First-principles data

When a P(S) center (site 3 of 4) in hafnium zirconium sulfide HfZrS4 (P-3m1) (1 out of 24) is calculated with DFT (PBE) (remark: doubtful), the cell spin magnetic moment is 0.114 μ_B and the highest spin magnetic moment among all atomic sites is 0.041 μ_B.
When Sc2Ge2Se3S2 (P-3m1) is calculated with hybrid DFT (HSE06), the theoretical band gap is 1.29 eV.
When a neutral Mg vacancy (site 2 of 2) in Mg2TiGeO6 (R3) (40-atom cell, from the pure elements) is calculated with DFT (PBEsol), the formation energy E_f is 8.97 eV.
We ran PET-OMat-S (machine-learned potential) on the (11-20) surface of RuNiAl6 (P-6m2) (6.3 Å film) and found that its specific surface energy is 1.25 J m-2.
We ran PW91 on a Se(Te)^{×} center in Cd2SeTe (P3m1) (36 atoms per supercell, pure elements as reference) (remark: doubtful: it includes the strain energy of another functional's geometry) and found that its formation energy E_f is -0.52 eV.
When the (11-20) surface of TaNbN2 (P-6m2) (8.8 Å film) is calculated with DFT (r2SCAN), the vacuum work function is 4.38 eV.
We ran RPBE+D3 on the (101) surface of KInTe2 (I4/mcm) (11.4 Å film) and found that its ionization energy is 4.73 eV.
We ran DFT (PBEsol) on the (010) surface of ZrP2 (Pnma) (3.5 Å film) and found that its average DOS within approximately ±0.2 eV of the Fermi level is 0.316 states/eV per atom.
When an atomically thin sheet of BiSbSeTe2 (R3m) (3 ML) is calculated with DFT (LDA) (remark: doubtful), the ionization energy is 5.02 eV.
When the Al2SeS (100) surface (Pmn21) (slab thickness = 7.5 Å) is calculated with DFT (LDA), the electron affinity (EA) is 4.24 eV.
When the (110) surface of MgO (Fm-3m) (6.0 Å film) is calculated with r2SCAN+D4, the ionization energy is 4.90 eV. In experiments on MgO (Fm-3m), the ionisation energy is 6.7 eV (MIES).
When the indium gallium aluminum nitride In2GaAlN4 (Cm) is calculated with PBE+SOC (remark: doubtful: it includes the strain energy of another functional's geometry), the formation energy is -0.43 eV/atom.
We ran DFT (PBEsol) on the yttrium indium aluminum oxide Y3InAl4O12 (R3) and found that its theoretical band gap is 3.57 eV.
We ran DFT (PBEsol) on a Cr(Nb)^{×} center (site 2 of 2) in chromium niobium sulfide CrNb3S6 (P6322) (simulation box of 40 atoms) and found that its average DOS within approximately ±0.4 eV of the Fermi level is 0.282 states/eV per atom, its DOS spin polarization near E_F is 51.70 %, its cell spin magnetic moment is 13.05 μ_B and its highest spin magnetic moment among all atomic sites is 2.593 μ_B.
When a H(i)^{×} center in tungsten molybdenum nitride WMoN2 (Pmm2) (simulation box of 32 atoms) is calculated with DFT (r2SCAN), the average DOS within approximately ±0.4 eV of the Fermi level is 0.470 states/eV per atom.
We ran DFT (PBEsol) on a (100)-oriented surface of scandium oxide Sc2O3 (C2/m) (slab thickness = 11.3 Å) and found that its average nearest-neighbour interatomic distance is 2.036 Å, its slab thickness between the outermost nuclei is 9.860 Å and its smallest interatomic separation is 1.993 Å.